GGA-PBEsol predicts that IrMn (Cmmm) (remark: not the ground state) has a mean density of states in a window of roughly ±0.2 eV centred on E_F of 1.009 states/eV per atom, a mean carrier speed at the Fermi energy of 4.392 10⁵ m/s, a spin polarization near E_F of 7.70 % and a maximum local spin moment of 3.020 Bohr magnetons. r²SCAN gives LuYGa₂O₆ (Imm2) a cell volume per atom of 10.9 Å³/atom. GGA-PBE gives ordered Sc₀.₂₅In₀.₅Al₀.₂₅N (P4mm) (under uniaxial strain of +2.4% in the [110] direction) an average lateral strain of -0.693 %. GGA-PBEsol gives Ba₂ZrPbO₆ (Fm3̄m) an electron effective mass of 0.37 m_0.